crystal & space group & theory & remark & highest optical phonon frequency at Γ [cm-1] \\
\hline
H1 I1 & C2/c & r2SCAN+rVV10 & without LO-TO splitting & 2044 \\